Simulation summary

Q: What does rev-vdW-DF2 give for the reaction H2O* → OH* + H* on Mo(110) precovered with 1.7 PhEt per nm² (1.75 nm² cell, PhEt: ethylbenzene) (remark: this method missed its lab check on clean surfaces' barriers; the search may have missed a lower arrangement of the layer; any barrier to entering the layer is left out)?
A: The TS energy vs. gas-phase reactant is -0.08 eV.

Task: estimate the r²SCAN on HSE06 geometries result for the complex formed by a N self-interstitial and a Sc substitutional on Al in aluminum nitride (charge +1, spin 1, about Cs symmetry, nucleus: Al with 4 N at 1.83 to 1.86 Å, 1.83 Å from the atom with the most spin).
Answer: ²⁷Al quadrupolar coupling constant 10.8 MHz and net unpaired spin inside the atomic Voronoi polyhedron 0.029 electrons

Task: estimate the DFT-PBEsol result for polar orthorhombic (Pca21) Hf0.5Zr0.5O2 with Sr on 3.12% of the cation sites and Ta on 6.25% of the cation sites (stress-free, one quasi-random Zr15Hf14Ta2SrO64 cell) (remark: not checked against measurements).
Answer: Hill average of the bulk modulus, KH 206 GPa and shear modulus (Voigt–Reuss–Hill average) 104 GPa

Task: estimate the LAK on r²SCAN geometries result for an In atom (bonded to 5 O; 3.62 Å from the defect) at interstitial H (charge -1; as H on metal; nearest metals Zn at 1.7 Å, Zn at 1.8 Å, Zn at 2.2 Å, Zn at 2.7 Å and Zn at 2.7 Å) in amorphous In-Zn mixed oxide with a molar In-to-Zn ratio of 1:5 (remark: such values missed their lab check, which had only other elements; a learned potential made the glass; usually not the lowest form at this charge).
Answer: ¹¹⁵In NQCC (C_Q) -181 MHz

Task: estimate the DFT-r2SCAN result for a Ga atom (bonded to 4 O; 3.94 Å from the defect) at interstitial H (charge -1; as a hydroxyl; nearest metals Ga at 2.4 Å, Ga at 2.5 Å, Ga at 2.7 Å, Ga at 2.9 Å and Ga at 3.2 Å) in amorphous Ga2O3 (remark: not checked against measurements; a learned potential made the glass; metals trap two of the electrons; includes a lasting rearrangement of the glass; without the cell's charged background, about 0.2 eV higher per unit of positive charge; with the core hole its sign may differ).
Answer: Ga 1s XPS binding energy shift (initial-state approximation) referenced to the mean of all Ga sites in the defect-free film 0.04 eV and defect-induced initial-state shift in the Ga 1s binding energy of the same atom 0.10 eV

Task: estimate the optB86b-vdW on r²SCAN geometries result for a Cd substitutional on Ni in dinickel silicide (Pnma) (lowest-energy inequivalent site, rich limits bounded by the elemental phases or spontaneous vacancy formation, competing compounds not considered) (remark: not checked against measurements).
Answer: dissolution energy of Cd from bulk Cd (Ni-rich) 2.57 eV and dissolution energy of Cd from bulk Cd (Si-rich) 1.76 eV

Task: estimate the r²SCAN on HSE06 geometries result for Fe on Hf's site in HfSiO4 (I41/amd) (charge 0, spin 3, about C1 symmetry, nucleus: O with 1 Si at 1.67 Å and 1 Hf at 2.14 Å, 2.8 Å from the atom with the most spin) (remark: the ground state is unsure; in a test radical the isotropic part was over 25% off the all-electron value).
Answer: ¹⁷O isotropic hyperfine coupling constant -13.6 MHz and ¹⁷O dipolar hyperfine coupling T (A∥ = a_iso + 2T) -16.3 MHz

Q: What does r²SCAN+rVV10 give for the band of the O-H stretch of weakly hydrogen-bonded OH bonded to Si (3 modes per cell) at the reacting site before the step Mg-O-H* + HfCl4 → Mg-O-HfCl3* + HCl (earlier: MgCp2 binds at O-H and loses Cp as CpH, then H2O replaces the grafted group's Cp with OH, releasing CpH) on α-cristobalite SiO2(101) with 4.9 single silanols per nm² (1.6 nm² cell) (remark: such values missed their lab check in r2SCAN+rVV10; other bonds also changed, which the equation doesn't show)?
A: The harmonic band position averaged over modes with intensities as weights is 3658 cm-1 and the harmonic band position after H → D exchange is 2665 cm-1.